the gas-phase dissociative electron attachment e⁻ + SnCl2(NEt2) → SnCl2 + NEt2⁻ was studied in r2SCAN-D4//ωB97X-D3(BJ) (remark: not checked against measurements), where its thermochemical threshold E_th(0 K) equals 0.48 eV.